Simulation summary

## sodium arsenide (Pm-3m, no. 221)
PBEsol results
enthalpy of formation: -0.2 eV per atom
measured: Na3As (P63/mmc): formation enthalpy = -217.7 kJ/mol